Computed values

compound	case	method	remark	result
clean (100) surface of silicon with p(2×2) ordering of buckled dimers	surface Si atom (bonded to 3 Si, and to Al of the adsorbate; 0.2 Å below the adsorbate-free surface's top heavy atom) beside intact adsorbed AlMe2(OiPr), at a coverage of 0.85/nm²	PBEsol ΔSCF on r2SCAN+rVV10 geometries	its lab check passed, but had no case like this; at best metastable, as a reacted form is lower	BE(Si 2p3/2) relative to E_vac of the surface prior to adsorption (single-line experimental calibration) 103.98 eV; Si 2p3/2 CLS relative to the substrate component -0.36 eV
dehydrated amorphous SiO2 surface exposing strained silicon atoms and bearing 1.4 free OH groups per square nanometer	surface Si atom (bonded to 4 O, and to O of the adsorbate; 1.5 Å below the adsorbate-free surface's top heavy atom) beside intact adsorbed BuOH, at a coverage of 0.69/nm²	PBEsol ΔSCF on r2SCAN+rVV10 geometries	its lab check passed, but had no case like this; one small patch, and a learned potential made the glass; the surface is metastable, as it has a lower form	BE(Si 2p3/2) relative to E_vac of the surface prior to adsorption (single-line experimental calibration) 109.23 eV; Si 2p3/2 CLS relative to the substrate component 0.66 eV
bare NiSi(010), in the setting Pnma, whose b is the shortest axis	surface Si atom (bonded to 4 Ni and Si, and to Cl of the adsorbate; 0.1 Å above the adsorbate-free surface's top heavy atom) beside reacted SiMe2Cl2 (split into C2H6ClSi (on Ni and Si) and Cl (on Si)), coverage 0.89 per nm²	PBEsol ΔSCF on r2SCAN+rVV10 geometries	its lab check passed, but had no case like this; the thin slab distorts; the surface is metastable, as it has a lower form; other products may be lower	Si 2p3/2 XPS peak position on a Fermi-referenced binding-energy scale calibrated with one measured line 100.03 eV; Si 2p3/2 CLS relative to the substrate component 0.27 eV
clean CoSi2(111) surface with Si–Co–Si trilayer termination	surface Si atom (bonded to 3 Co and 2 Si, and to Al of the adsorbate; level with the adsorbate-free surface's top heavy atom; one of 3 alike) beside reacted AlEt3 (split into C2H5Al (on Co and Si) and 2 × C2H5 (on Si)), at a coverage of 0.91/nm²	r2SCAN ΔSCF on r2SCAN+rVV10 geometries	its lab check passed, but had no case like this; other products may be lower	Si 2p3/2 XPS peak position on a Fermi-referenced binding-energy scale calibrated with one measured line 98.70 eV; Si 2p3/2 CLS relative to the substrate component -0.69 eV; Si 2p3/2 initial-state shift vs. the substrate line -0.50 eV; final-state (screening) contribution to the Si 2p3/2 binding energy shift from the substrate line -0.19 eV